Task: estimate the HSE result for Ni_i in m-hafnium dioxide (total magnetization (μB): 0 for q = +2, 1 for q = +1) (remark: a lower electronic state was found; such energies were too low in their lab check).
Answer: E_em for electron capture at q = +2 (vertical, if radiative) 1.66 eV and vertical electron photoionization energy of the defect in charge state +1 4.36 eV

Q: What does HSE give for O interstitial near the amorphous ZrO2/amorphous SiO2 interface (0.4 Å from interface 1 on the a-ZrO2 side, q = +2: 1 O + 1 Zr neighbours, q = -2: 1 Si + 1 Zr neighbours) (remark: one site in one model; includes a wider rearrangement of the stack; not converged with the cell's size; this method missed its lab check; includes rebonding)?
A: The mass-weighted structural difference between the equilibrium geometries in charge states 0 and -2 is 17.0 amu^½ Å.

Q: What does HSE06 ΔSCF on r²SCAN+rVV10 geometries give for a C atom (bonded to 3 F and C; one of 2 alike) of intact adsorbed hexafluoroacetylacetone (enol) on clean Ge(100)-p(2×2) with buckled dimers (at a coverage of 0.78/nm²) (remark: not checked against measurements; less sure, as electrons probably drifted into a level that the hole pulls down)?
A: The core-level C 1s binding-energy shift relative to C bonded to 3 F and C in gaseous Hhfac, a mean over 2 such atoms is -2.48 eV.

Task: estimate the r²SCAN+rVV10 result for a single Nb adatom on Au(111).
Answer: energy cost of moving from the fcc to the hcp hollow -0.020 eV

Task: estimate the GGA-PBEsol result for the polar Pca2₁ phase of HfO2 with 9.38 cat.% Sc and 9.38 cat.% V (stress-free, Hf26Sc3V3O64 SQS supercell, one configuration) (remark: not checked against measurements).
Answer: mean optical dielectric constant 5.55

Task: estimate the HSE result for V_S in 2H-molybdenum(IV) sulfide [P6_3/mmc, no. 194] (total magnetization (μB): 0 for q = 0, 1 for q = -1) (remark: may be a broken-symmetry spin state; such barriers missed their lab check, and real ones can be far lower).
Answer: Marcus electron-capture barrier, q = 0 0.71 eV and Marcus barrier for valence-band hole capture by the -1 charge state 1.15 eV

Q: What does binary-encounter-Bethe (BEB) theory on Hartree-Fock orbitals with an ωB97M-V threshold give for gaseous SeCl(NiPr2) (name: chloro(diisopropylamido)selenium) (remark: not checked against measurements)?
A: The electron-impact total ionization cross section (TICS) at 70 eV is 24.5 Å², the electron-impact total ionization cross section (TICS) at 100 eV is 23.7 Å², the electron-impact total ionization cross section (TICS) at 200 eV is 18.7 Å², the electron-impact total ionization cross section (TICS) at 500 eV is 10.8 Å² and the electron-impact total ionization cross section (TICS) at 1000 eV is 6.54 Å².

Q: What does HSE06-D3//r²SCAN+rVV10 give for HBr/4H-SiC(11-20) (bare) (coverage 0.93 per nm², reacted: split into Br (on Si) and H (on C), 1 Br-H bond opened) (remark: the same calculation in r2SCAN+rVV10 missed its lab check; other products may be lower)?
A: The reaction energy for chemisorption from the gas, with reaction at the surface (negative = exothermic) is -3.39 eV.

Task: estimate the HSE result for a Ga vacancy in the interface region of an Al2O3 overlayer on Ga-terminated GaAs(001) (depth 6.1 Å into GaAs from interface 1 (top cation-terminated GaAs(001)/Al2O3 interface), bonded to 4 As) (remark: one site in one model).
Answer: M_tot (spin) for charge state -3 0.00 μ_B and shortest As-As distance across the vacancy in charge state -3 3.58 Å

Q: What does r²SCAN on HSE06 geometries give for Al_Ga-Li_Ga in alpha-gallium mononitride (charge -1, spin 1/2, about C1 symmetry, nucleus: Ga with 4 N at 1.93 to 1.96 Å, 1.94 Å from the atom with the most spin, the lower in isotropic coupling's size of 2 such) (remark: the isotropic part lacks core polarization; in a test radical the isotropic part was over 25% off the all-electron value)?
A: The isotropic hyperfine parameter a(⁶⁹Ga) is -91.9 MHz and the b(⁶⁹Ga) (axial hf term, A∥ = a + 2b) is 0.92 MHz.

Task: estimate the rev-vdW-DF2 result for an ordered monolayer of the amine C6H7N (R-NH2 → RNH2*, R = phenyl) on bare La2O3(0001) in its hexagonal polymorph (grafting density 4.99 molecules/nm², 2 per simulation cell) (remark: this kind of calculation missed its lab check).
Answer: ML thickness (top atom of uncoated substrate to top atom of film, leaving out H) 5.9 Å

Q: What does LAK on r²SCAN geometries give for an O atom (bonded to 1 In and 2 Ga; 3.84 Å from the defect) at an O vacancy (charge 0; the missing O was bonded to 3 In and 1 Zn; nearest metals In at 2.2 Å, In at 2.3 Å, Zn at 2.4 Å, Zn at 3.2 Å and Zn at 3.2 Å) in amorphous oxide with a metal composition of In:Ga:Zn = 2:1:3 (remark: such values missed their lab check; a learned potential made the glass; it may ionize in a larger cell; includes a lasting rearrangement of the glass)?
A: The ¹⁷O quadrupolar coupling constant C_Q is 4.98 MHz.

Q: What does r²SCAN molecular dynamics give for the recoil ejection of S from the surface of (111)-oriented copper with 6.1 × 10¹⁴ sulfur atoms/cm² added to its bare surface (4.769 eV primary knock-on atom S in the topmost position, 3 S–Cu bonds to the slab, directed along the normal toward vacuum, 0.66 nm² cell, 0 K, one simulation)?
A: The peak restoring force on S is 3.61 eV/Å, the upward displacement of the S atom at maximum force is 0.69 Å, the θ_exit (from the surface normal, as the S comes clear) is 0 °, the surface-parallel component of the S kinetic energy at escape is 0.00 eV, the instantaneous kinetic energy of the substrate atoms as the S breaks clear is 0.18 eV and the maximum substrate atom displacement at the moment of S escape is 0.25 Å.

Q: What does r²SCAN ΔSCF on r²SCAN+rVV10 geometries give for an N atom (bonded to 2 C and Hf, and to Si of the surface; one of 3 alike) of intact adsorbed Hf(NEtMe)4 on bare β-Si3N4 (0001) surface (at a coverage of 0.67/nm²) (remark: its lab check passed, but had no case like this; the surface is metastable, as it has a lower form; partly dissociated, with a bond stretched by over 18%)?
A: The N 1s binding energy (referenced to the vacuum level of the adsorbate-free surface, calibrated to one measured line) is 404.53 eV, the N 1s binding energy shift relative to the substrate peak is 1.89 eV, the N 1s XPS shift due to initial-state effects, measured from the substrate's own peak is 1.78 eV and the screening component of the substrate-referenced nitrogen 1s binding-energy shift is 0.11 eV.

Task: estimate the r²SCAN result for C substituting for O, with H added, near the a-Al2O3/a-In3GaZn2O8 interface (2.3 Å into the a-In3GaZn2O8 from interface 1) (remark: one site in one model; includes a wider rearrangement of the stack; an unsure charge correction; the passivant doesn't stay bonded at the defect; its depth differs with its charge; not checked against measurements).
Answer: E_b (positive if bound) vs. interstitial H 5.3 Å into amorphous In3GaZn2O8, E_F at the valence band maximum of amorphous In3GaZn2O8 -0.65 eV, energy to release H to an interstitial site 5.3 Å into amorphous In3GaZn2O8, Fermi level at mid-gap of amorphous In3GaZn2O8 -0.65 eV and binding energy (positive if bound) relative to interstitial H 5.3 Å into the amorphous In3GaZn2O8, Fermi level at the CBM of amorphous In3GaZn2O8 -0.65 eV

Q: What does r²SCAN on r²SCAN+rVV10 geometries give for a C atom (in C8H21N2Si; bonded to 3 H and C; one of 4 alike) of reacted SiH2(NEt2)2 (split into C8H21N2Si (on O) and H (on Mo)) on Mo(110) with half a monolayer of O adsorbed at three-fold hollows in a (2×1) pattern (at a coverage of 0.55/nm²) (remark: other products may be lower)?
A: The Q_Bader of C (ground state) is -0.01 e and the highest minus lowest initial-state C 1s core-level shift (CLS) among like atoms is 0.12 eV.

Task: estimate the r²SCAN result for a near-interface V_O–S complex for SiO2 on polar-face 4H-SiC (0.9 Å into the amorphous SiO2 from interface 1, the Si face (0001) of 4H-SiC against SiO2) (remark: one site in one model; not checked against measurements).
Answer: energy required to remove the S atom to a free neutral atom at fixed defect charge 0 3.57 eV, energy released on capture of an isolated sulfur atom from vacuum (E_F − E_V = 0 in 4H-SiC) 3.57 eV, energy released on binding a free S atom with the Fermi level in the middle of the 4H-SiC band gap 3.57 eV and E_bind(S) (isolated-atom reference, exothermic positive, E_F = E_CBM of 4H-SiC) 3.57 eV

Task: estimate the HSE06 + one-dimensional multiphonon theory result for Tc on Ti's site in rutile TiO2 [P42/mnm] (net spin 2 μB at charge -1 and 3 μB at charge -2) (remark: depends on the cell's size; from an extrapolated curve; such values missed their lab check badly, and real capture can be far faster).
Answer: electron capture cross section by direct multiphonon emission at 300 K for the defect in charge state -1 1.5e-15 cm², electron capture cross section by direct multiphonon emission at 150 K for the defect in charge state -1 1.5e-15 cm², electron capture cross section by direct multiphonon emission at 450 K for the defect in charge state -1 1.6e-15 cm², direct multiphonon rate coefficient for electron capture at T = 300 K into the defect with initial charge q = -1 1.9e-08 cm³/s and local Arrhenius activation energy of the electron-capture cross-section σ_n at about 300 K, trap charge -1 before capture 0.00 eV

Task: estimate the rev-vdW-DF2 result for Si2H6 adsorbed on Si-terminated IrSi(011) (axes b < a < c) precovered with 2.5 CH2CHCH2 per nm² (in-plane cell area 1.57 nm²) (remark: it may split as it lands).
Answer: net adsorbate charge (Bader partitioning of the electron density) 0.00 e, adsorption-induced work function change 0.05 eV and ω_max of the adsorbate (harmonic) 2163 1/cm

Q: What does GGA-PBEsol give for a kink in a ledge lying along [001] on the (110) surface plane of elemental tantalum [Im-3m, no. 229] (unreconstructed kinked (10 5 -1) surface with 7.0 Å terraces and a kink every 8.2 Å, mean over Ta sites with CN = 11 (r_cut = 3.41 Å))?
A: The displacement u_⊥ from the bulk lattice site (normal to the vicinal plane, positive outwards) is 0.00 Å, the mean bond strain with respect to the bulk crystal is -0.4 % and the centroid of the occupied d-projected DOS with respect to E_F is -1.60 eV.

Q: What does DLPNO-CCSD(T)/CBS//B3LYP-D4 plus ωB97M-V/SMD solvation give for SiH(SiH3)F-H + HF (Si-H cleavage in water, Si cluster model) (plus 3 explicit H2O, etchant conc. 1 M, proceeding associatively) (remark: this method missed its lab check; in ωB97M-V/SMD it lies below a neighboring minimum, so is no barrier from that side)?
A: The ΔG_TS1 referenced to the separate reactants (Si–F bond making and H transfer, T = 25 °C) is 37.4 kJ mol⁻¹.

Task: estimate the HSE result for V_Al near the Al2O3/Al0.25Ga0.75N(0001) interface (3.4 Å into the Al0.25Ga0.75N from interface 1, the Ga face, (0001), of Al0.25Ga0.75N against Al2O3, at a site bonded to 4 N, Fermi level at the VBM of Al0.25Ga0.75N, against fcc Al) (remark: one site in one model; a hybrid's energy for a metal is a doubtful reference; not checked against measurements).
Answer: defect formation energy E_f for q = 0 9.54 eV, defect formation energy E_f for q = -1 10.93 eV, defect formation energy E_f for q = -2 12.80 eV and defect formation energy E_f for q = -3 15.29 eV

Q: What does DFT-LDA give for antipolar orthorhombic Pbca HfO2 with a gadolinium cation fraction of 12.5% and a compensating oxygen-vacancy concentration of 3.12% of O sites (epitaxial constraint: polar phase (001), biaxial strain 0%, orientation of lowest energy for this phase, 1 SQS, Hf28Gd4O62) (remark: not checked against measurements)?
A: The ΔE vs. polar Pca21 film is -1.7 meV per formula unit.

Q: What does DD-RSH-CAM give for a vanadium substitutional on Al in α-aluminum trifluoride [R-3c, no. 167]?
A: The minimum V–F interatomic distance in charge state -1 is 1.99 Å and the off-centre displacement of the V atom at charge -1 is 0.00 Å.

Q: What does DD-RSH-CAM give for C_i in beta-yttrium(III) fluoride (remark: the guest may have taken a host atom's site; this charge state isn't settled)?
A: The minimum C–Y interatomic distance in charge state -3 is 2.25 Å.

Task: estimate the r²SCAN+rVV10 result for the band of the O-H stretch of weakly hydrogen-bonded OH bonded to Si (the lower in wavenumber of 2 such; one mode per cell) at the reacting site before the step O-HfI3* + H → O-HfI2* + HI (earlier: HfI4 binds at O-H and loses I as HI) on hydroxylated α-cristobalite SiO2(101) (single silanols, 4.9 OH/nm²) (in-plane cell area of 1.6 nm²).
Answer: average length of the bonds undergoing the stretching vibration 0.969 Å, longitudinal Cartesian force constant between the bonded atoms 44.8 eV/Å² and d(H···I) 2.60 Å

Task: estimate the HSE06 on r²SCAN geometries result for a Zn atom (bonded to 3 O; 3.82 Å from the defect) at an O vacancy (charge +2; the missing O was bonded to 1 In, 1 Ga and 2 Zn; nearest metals Ga at 2.2 Å, Zn at 2.2 Å, Zn at 2.3 Å, In at 2.5 Å and Zn at 2.9 Å) in amorphous oxide with a metal composition of In:Ga:Zn = 1:3:6 (remark: such values missed their lab check; a learned potential made the glass).
Answer: nuclear quadrupole coupling constant C_Q of ⁶⁷Zn 59.4 MHz

Task: estimate the rev-vdW-DF2 result for solid C6H18AsCl2NSi2 (SMILES C[Si](C)(C)N([As](Cl)Cl)[Si](C)(C)C) (molecular crystal, space group P-1, Z = 2 in the primitive cell) (remark: this method missed its lab check on differences between like compounds; melting and decomposition are ignored; this functional's sublimation energies depend on the pseudopotentials).
Answer: log10(p_vap/Pa) at 25 °C -0.8, log10(p_vap/Pa) at 50 °C 0.5, log10(p_vap/Pa) at 100 °C 2.5, log10(p_vap/Pa) at 150 °C 4.1 and T_sub(P_vap = 1 Torr) 362 K

Task: estimate the HSE result for Li_Al-Zn_Al in 2H-aluminium nitride (charge 0, spin 3/2, about Cs symmetry, nucleus: Al with 4 N at 1.87 to 1.89 Å, 1.89 Å from the atom with the most spin, mean of 2 alike, the lower in isotropic coupling's size of 2 such) (remark: the isotropic part lacks core polarization).
Answer: principal ²⁷Al hyperfine coupling of smallest magnitude -8.12 MHz, intermediate-magnitude principal value of the ²⁷Al hyperfine tensor -9.14 MHz and largest-magnitude principal value of the ²⁷Al hyperfine tensor -9.29 MHz

Task: estimate the HISS result for a threefold-coordinated Ge atom with one dangling bond and three Ge neighbours, near the interface between HfO2 and Ge(001) (0.7 Å into the Ge from interface 2, the lower (001) face of Ge against HfO2, total charge 0, reaction: Ge-H + HF → Ge-F + H2) (remark: one path at one site in one model; an end point may not be fully relaxed; not checked against measurements).
Answer: relative energy of the final state (zero = neutral passivated site alone + HF gas) -0.26 eV and reaction energy from isolated reactants to isolated products -0.33 eV

Q: What does HSE06 on r²SCAN geometries give for a Ga atom (bonded to 5 O at 1.91 to 1.99 Å) in amorphous Ga2O3 (defect-free, melt-quenched sample 8) (remark: such values missed their lab check; a learned potential made the glass)?
A: The ⁷¹Ga quadrupole coupling constant (C_Q) is 26.5 MHz.

Q: What does r²SCAN+rVV10 give for one Al atom on free-standing monolayer 1H-WSe2 with a vacancy of one W and three of its Se neighbours (cut from the upper face) (at the transition state for passing through)?
A: The nearest-neighbour Al–Se distance is 2.68 Å.